Computed values

PBEsol on HSE06 geometries run on HfO2/SiO2 on Si(001) (model 2), Si dangling bond (backed by two Si and one O) (charge -1; 0.2 Å into the Si from the Si/SiO2 interface at the channel's upper face; nearest its centre are Si at 0.0 Å, O at 1.7 Å and Si at 2.4 Å) in a stack (remark: atoms' shifts narrowly missed their lab check; one small model of the interface) finished: defect-induced initial-state Si 2p CLS of a single atom at 0.0 Å from the centre of the defect = -1.11 eV, defect-induced initial-state O 1s CLS of a single atom at 1.7 Å from the centre of the defect = -0.73 eV, initial-state contribution to the defect-induced Si 2p binding-energy shift ΔE_B, averaged over 2 atoms at a distance of 2.4 Å from the defect center = -0.51 eV, defect-induced initial-state Si 2p CLS of a single atom at 3.3 Å from the centre of the defect = -0.40 eV, defect-induced initial-state O 1s CLS of a single atom at 3.7 Å from the centre of the defect = -0.25 eV, defect-induced initial-state Si 2p CLS of a single atom at 3.7 Å from the centre of the defect = -0.34 eV
PBEsol on HSE06 geometries run on Si4O5N2/Si(001), O vacancy (charge 0; 2.7 Å into the amorphous Si4O5N2 from the interface; nearest its centre are Si at 1.3 Å, Si at 1.4 Å and O at 2.4 Å) in a stack (remark: atoms' shifts narrowly missed their lab check; one small model of the interface) finished: defect-induced initial-state Si 2p CLS of a single atom at 1.3 Å from the centre of the defect = -0.05 eV, defect-induced initial-state Si 2p CLS of a single atom at 1.4 Å from the centre of the defect = 0.06 eV, defect-induced initial-state O 1s CLS of a single atom at 2.4 Å from the centre of the defect = 0.17 eV, initial-state contribution to the defect-induced O 1s binding-energy shift ΔE_B, averaged over 2 atoms at a distance of 2.5 Å from the defect center = 0.01 eV, defect-induced initial-state O 1s CLS of a single atom at 2.6 Å from the centre of the defect = -0.03 eV, defect-induced initial-state N 1s CLS of a single atom at 2.6 Å from the centre of the defect = 0.21 eV
PBEsol on HSE06 geometries run on SiO2/Si(110), Si dangling bond (backed by two O and one Si) (charge +1; 1.0 Å into the amorphous SiO2 from the interface; nearest its centre are Si at 0.0 Å, O at 1.6 Å and O at 1.6 Å) in a stack (remark: atoms' shifts narrowly missed their lab check; one small model of the interface) finished: defect-induced initial-state Si 2p CLS of a single atom at 3.9 Å from the centre of the defect = 0.48 eV, defect-induced initial-state O 1s CLS of a single atom at 3.9 Å from the centre of the defect = 0.41 eV, change in O 1s binding energy on introducing the defect (initial-state model, single atom, lower in value of 2 kinds of site 4.1 Å from the defect centre) = 0.31 eV, defect-induced ΔE_B(O 1s) (initial state, one atom 4.1 Å from the defect center, higher of 2 distinct values there) = 0.59 eV
PBEsol on HSE06 geometries run on SiO2 on the polar faces of 4H-SiC, interstitial H (charge 0; spin moment 1 μB; 0.6 Å into the amorphous SiO2 from the interface at the Si face (0001) of 4H-SiC; nearest its centre are H at 0.0 Å, Si at 1.5 Å and C at 2.6 Å) in a stack (remark: atoms' shifts narrowly missed their lab check; one small model of the interface) finished: defect-induced initial-state Si 2p CLS of a single atom at 1.5 Å from the centre of the defect = -0.43 eV, defect-induced initial-state C 1s CLS of a single atom at 2.6 Å from the centre of the defect = -0.07 eV, change in C 1s binding energy on introducing the defect (initial-state model, single atom, lower in value of 2 kinds of site 2.7 Å from the defect centre) = -0.27 eV, defect-induced ΔE_B(C 1s) (initial state, one atom 2.7 Å from the defect center, higher of 2 distinct values there) = 0.68 eV, defect-induced initial-state Si 2p CLS of a single atom at 2.7 Å from the centre of the defect = 0.00 eV, defect-induced initial-state O 1s CLS of a single atom at 2.7 Å from the centre of the defect = -0.03 eV
PBEsol on HSE06 geometries run on SiO2/Si3N4 interface, O vacancy (charge 0; 0.4 Å into the amorphous Si3N4 from the interface; nearest its centre are Si at 1.3 Å, Si at 1.4 Å and O at 2.3 Å) in a stack (remark: atoms' shifts narrowly missed their lab check; one small model of the interface) finished: defect-induced initial-state Si 2p CLS of a single atom at 1.3 Å from the centre of the defect = 0.03 eV, defect-induced initial-state Si 2p CLS of a single atom at 1.4 Å from the centre of the defect = 0.07 eV, defect-induced initial-state O 1s CLS of a single atom at 2.3 Å from the centre of the defect = 0.04 eV, change in O 1s binding energy on introducing the defect (initial-state model, single atom, lower in value of 2 kinds of site 2.5 Å from the defect centre) = 0.01 eV, defect-induced ΔE_B(O 1s) (initial state, one atom 2.5 Å from the defect center, higher of 2 distinct values there) = 0.08 eV, defect-induced initial-state N 1s CLS of a single atom at 2.5 Å from the centre of the defect = 0.13 eV